PBE run on SnSiO₄ (space group P3̄m1) (remark: doubtful) finished: mean atomic volume = 22.4 Å³/atom